First-principles data

- second intermediate in the aqueous cleavage of the B-N bond of B(NH2)2-NHB(NH2)2 (a cluster model of boron nitride) by water (helped by H3PO4), 3 further explicit waters, etchant at 1 mol/L, associative path; at this point: adduct: ωB97M-V/SMD//B3LYP-D4 B-N Wiberg bond order (bond to the leaving group) 0.87, intrinsic atomic orbital charge on the central B 0.79 e, intrinsic atomic orbital charge on the leaving N -0.85 e, B-O Wiberg bond order (new bond) 0.89